gadolinium ruthenium boride (Gd2RuB6) (Pbam) | DFT-r2SCAN | saturation magnetic polarisation J_s 1.66 T | spin polarisation at the Fermi level 57 %
HfTiCoIr intermetallic (F-43m) | DFT-r2SCAN | saturation magnetic polarisation J_s 0.33 T | spin polarisation at the Fermi level 69 %
CaGe2O7Pu (C2) | DFT-r2SCAN | saturation magnetic polarisation J_s 0.29 T
potassium bismuth manganese selenide (K3Bi2MnSe6) (C2/m) | r²SCAN+rVV10 | saturation magnetic polarisation J_s 0.14 T | spin polarisation at the Fermi level 100 %